Crystal  Space group  System  Method  Remark  Result
amorphous InGaZnO₄ surface at a coverage of 6.9 OH per nm²  -  C atom (bonded to 2 H and 2 C) of intact adsorbed (3-dimethylaminopropyl)dimethylindium, coverage 0.86 per nm²  PBEsol ΔSCF on r²SCAN+rVV10 geometries  its lab check passed, but had no case like this; one small patch, and a learned potential made the glass; the surface is metastable, as it has a lower form; partly dissociated, with a bond stretched by over 18%; a bond of the surface opens  C 1s core ionization energy (relative to the vacuum level of the surface with no adsorbate, calibrated using one experimental peak) 289.54 eV
reaction Cu(P(CH3)3)(acac)* → Cu(CH3C(O)CHC(CH2)O)(P(CH3)3)* + H* on Al-terminated θ-CuAl2(001) precovered with 1.6 acac per nm²  -  1.83 nm² cell, acac: acetylacetonate  optB88-vdW//rev-vdW-DF2  the same calculation in rev-vdW-DF2 missed its lab check on clean surfaces' barriers; the surface itself rearranges; any barrier to entering the layer is left out  transition-state level on the energy profile, with the gas-phase reactant as zero -2.41 eV
AbbA BaC-stacked antiparallel bilayer of CdI₂-type ZnCl₂ on GaS  -  sites lettered from the bottom, anions in capitals, strained to a common lattice  rev-vdW-DF2  not checked against measurements  vertical distance between the nearest atomic planes of adjacent layers 3.132 Å; potential step (top vacuum minus bottom vacuum) 70.5 mV; interlayer shear mode frequency in the rigid-layer approximation 16.0 1/cm; interlayer breathing mode frequency in the rigid-layer approximation 33.8 1/cm
ZrHfO₄  Pc, no. 7  complex formed by fluorine replacing oxygen and yttrium replacing zirconium (F_{O}–Y_{Zr}), polar orthorhombic phase, Hf and Zr in alternate (001) planes, charge -1, spin 1/2, on the O site with 1 Hf and 2 Zr at a mean 2.11 Å, about C1 symmetry, nucleus: Hf with 7 O at 2.06 to 2.23 Å, 3.39 Å from the atom with the most spin  HSE06  this charge is never the stable one  local spin population from Voronoi analysis 0.018 electrons; spin-up minus spin-down s occupation in the atom's PAW sphere 0.001 electrons; atomic d spin population ρd (PAW sphere) 0.018 electrons